DFT results

| compound | system | method | remark | O K-edge XANES onset energy at σ = 0.25 Mb [eV] | centre of gravity of the oxygen K-edge X-ray absorption spectrum over 528–548 eV [eV] | photon energy hν of the single maximum in the O K-edge photoabsorption cross-section [eV] |
|---|---|---|---|---|---|---|
| low-density a-InGaZnO4 model with ρ = 4.75 g·cm⁻³ | O atom (neighbours Ga at 1.81 Å (which has 4 O), Ga at 1.89 Å (4 O), Zn at 2.04 Å (4 O)), quenched structure 4, no defects, broadening of 1 eV, energy axis shifted so the ZnO peak matches experiment | r²SCAN with a full core hole | such values missed their lab check; a learned potential made the glass | 532.03 | 538.53 | 534.5 |